Task: estimate the r2SCAN meta-GGA result for an O atom (bonded to 2 In and 1 Ga; 3.32 Å from the defect) at an O vacancy holding two H (charge +2; as one H on metal and a hydroxyl; the missing O was bonded to 2 In, 1 Ga and 1 Zn; nearest metals Ga at 1.9 Å, In at 2.2 Å, In at 2.6 Å, Zn at 2.6 Å and Zn at 3.5 Å) in InGaZnO₄ in a low-density amorphous state at 4.75 g/cm³ (remark: not checked against measurements; a learned potential made the glass; without the cell's charged background, about 0.2 eV higher per unit of positive charge; with the core hole its sign may differ).
Answer: O 1s BE shift (initial state only) vs. mean O BE of the defect-free film -0.17 eV and initial-state O 1s core-level binding energy shift relative to the same atom in the defect-free structure 0.18 eV